r2SCAN run on O vacancy near the interface of SiO₂ on the polar faces of 4H-SiC, 3.5 Å into the amorphous SiO2 from interface 1, the Si face, (0001), of 4H-SiC against SiO2, total charge 0, reaction: Si-Si + a free H atom → Si• + H-Si, or a bridge of H (remark: one path at one site in one model; the products have a lower arrangement; not checked against measurements) finished: Ea,rev = 2.04 eV
r2SCAN run on amorphous In-Zn oxide (In:Zn = 2:1), O atom (bonded to 2 In and 2 Zn; to 3 In and 1 Zn without the defect; 1.64 Å from the defect) at an O vacancy (charge +2; the missing O was bonded to 1 In and 3 Zn; nearest metals Zn at 1.9 Å, Zn at 2.3 Å, Zn at 2.4 Å, In at 2.5 Å and In at 3.3 Å) (remark: not checked against measurements; a learned potential made the glass; without the cell's charged background, about 0.2 eV higher per unit of positive charge; with the core hole its sign may differ) finished: initial-state O 1s binding energy relative to the average for oxygen in the defect-free film = 0.78 eV, change in the atom's initial-state O 1s binding energy on introducing the defect = 0.55 eV
r2SCAN run on 4H-SiC (P63mc), Sc on Si's site next to interstitial O, 4H polytype, charge 0, Cs symmetry, local vibrational mode: the 2nd highest of 2, mostly of atoms other than the defect's O (remark: may lie within the host's longitudinal optical band) finished: harmonic vibrational frequency = 987 1/cm
rev-vdW-DF2//r2SCAN+rVV10 run on (100)-oriented LiF surface, ligand transfer F* + NbCl5 → Cl* + NbFCl4, which hands Cl to a top Li atom (originally bonded to 5 F), surface area of 1.18 nm² per cell (remark: r2SCAN+rVV10 missed its lab check on barriers; a higher saddle may lie on the way; a lower path may exist) finished: activation energy from the adsorbed state = 0.76 eV, TS energy relative to separated reactants = -0.21 eV, reverse activation energy from the adsorbed products = 0.39 eV, overall activation barrier including product desorption (maximum energy increase from any state to a subsequent one) = 1.12 eV
HSE06 on r2SCAN geometries run on amorphous mixed oxide of indium, gallium and zinc in the atomic proportions 5:1:3, O atom (bonded to 4 In; 3.38 Å from the defect) at an O vacancy with one H 3.8 Å away (charge -1; as H on metal; the missing O was bonded to 1 Ga and 2 Zn; the metals nearest to the vacant site are In at 1.6 Å, In at 1.8 Å, Zn at 1.9 Å, Zn at 3.5 Å and In at 3.6 Å) (remark: such values missed their lab check; a learned potential made the glass; it may ionize in a larger cell; metals trap two of the electrons, and in HSE06 such forms are almost never as stable as charge +1) finished: C_Q(¹⁷O) = 1.37 MHz
r2SCAN+rVV10 run on wurtzite Al₀.₆₇Sc₀.₃₃N with Hf on 8.33% of the cation sites and C on 8.33% of the anion sites, zero stress, one Al₂₈Sc₁₆Hf₄C₄N₄₄ special quasirandom structure (SQS) (remark: this method missed its lab check) finished: electronic dielectric constant in the basal plane = 5.50, ε∞ (E ∥ c) = 5.96
binary-encounter-Bethe (BEB) theory on G0W0 levels//ωB97X-D3(BJ) run on gaseous SiH(CF3), name: hydrido(trifluoromethyl)silicon (remark: not checked against measurements) finished: E(σ_max) for electron-impact ionization = 92 eV
HSE06 ΔSCF on r2SCAN+rVV10 geometries run on SiO₂(101) (α-cristobalite, single SiOH: 4.9 nm⁻²), C atom (in a molecule with no bond to the surface; bonded to 3 H and C; one of 3 alike) of intact adsorbed AsEt3, surface coverage 0.61 nm⁻² (remark: its lab check passed, but had no case like this) finished: C 1s core-level binding energy (CLBE, from the surface's pre-adsorption vacuum level, aligned to one measured peak) = 290.15 eV
r2SCAN with half a core hole run on amorphous In-Ga oxide (In:Ga = 3:1), O atom (neighbours Ga at 1.87 Å (which has 5 O), Ga at 1.92 Å (4 O), In at 2.33 Å (6 O), In at 2.45 Å (6 O); 1.84 Å from the defect) at an O vacancy (charge +2; the missing O was bonded to 3 In and 1 Ga; nearest metals In at 2.1 Å, Ga at 2.4 Å, In at 2.5 Å, In at 2.7 Å and Ga at 3.3 Å), 1 eV broadening, energy scale calibrated to ZnO's measured peak (remark: not checked against measurements; a learned potential made the glass) finished: O K-edge XAS peak cross-section (1st of 3 peaks) = 1.36 Mb, absolute height of the 2nd of 3 peaks in the oxygen K-edge absorption spectrum = 0.69 Mb, O K-edge absorption cross section at the 3rd of 3 peaks = 1.00 Mb
BEEF-vdW on rev-vdW-DF2 geometries run on bare rutile TiO2(110), ordered monolayer of the alcohol C10H5F17O (R-OH → RO* + H*, R = 1H,1H,2H,2H-perfluorodecyl, H* on a surface anion), 2.61 molecules per nm², 1 per cell (remark: this kind of calculation missed its lab check; sensitive to the slab's thickness; such changes were mostly too negative) finished: ΔΦ (vacuum level shift, no band bending) = -0.41 eV
r2SCAN run on amorphous In-Zn oxide (In:Zn = 1:2), Zn atom (bonded to 4 O; 3.82 Å from the defect) at interstitial H (charge -1; as a hydroxyl; nearest metals Zn at 2.2 Å, Zn at 2.4 Å, Zn at 2.5 Å, In at 2.7 Å and In at 2.7 Å) (remark: such values missed their lab check; a learned potential made the glass; metals trap two of the electrons, and in HSE06 such forms are almost never as stable as charge +1; includes a lasting rearrangement of the glass; the sign means little, as η is near 1) finished: electric quadrupole interaction constant C_Q(⁶⁷Zn) = 22.9 MHz, quadrupole asymmetry parameter η = 0.92
r2SCAN run on amorphous mixed oxide of indium, gallium and zinc in the atomic proportions 2:3:1, O atom (bonded to 2 In, 1 Ga and 1 Zn; 3.01 Å from the defect) at an O vacancy (charge 0; the missing O was bonded to 2 In and 2 Ga; nearest metals Ga at 1.6 Å, In at 1.8 Å, In at 2.5 Å, Ga at 2.8 Å and Zn at 2.9 Å) (remark: not checked against measurements; a learned potential made the glass; with the core hole its sign may differ) finished: initial-state O 1s binding energy relative to the average for oxygen in the defect-free film = 0.00 eV, change in the atom's initial-state O 1s binding energy on introducing the defect = 0.09 eV